When an O atom (neighbours Ga at 1.85 Å (which has 4 O), Zn at 1.94 Å (4 O), In at 2.15 Å (4 O); 2.47 Å from the defect) at an O vacancy (charge +2; the missing O was bonded to 1 In, 1 Ga and 1 Zn; nearest metals In at 2.3 Å, Zn at 2.4 Å, Ga at 2.8 Å, In at 3.1 Å and Ga at 3.4 Å) in amorphous InGaZnO4 of low density (5.24 g/cm³) (1 eV broadening, energy scale calibrated to ZnO's measured peak) is calculated with r2SCAN with half a core hole (remark: not checked against measurements; a learned potential made the glass), the σ_peak (O K-edge absorption, 1st of 3 peaks) is 0.92 Mb, the oxygen K-edge photoabsorption cross section at peak 2 of 3 is 1.13 Mb and the O K-edge XANES peak cross-section (peak 3 of 3) is 0.51 Mb.